Fm-3m CsF(100) on Pm-3m BaZrO3(100) by r²SCAN+rVV10 → work of separation W_sep 1.64 J m⁻², shortest film–substrate distance 2.20 Å, interfacial dipole -1.76 eV
Im-3m Na(110) on R-3m PdCoO2(01-12) by r²SCAN+rVV10 → work of separation W_sep 1.45 J m⁻², shortest film–substrate distance 2.22 Å, Φ(Na) − Φ(PdCoO₂) -2.20 eV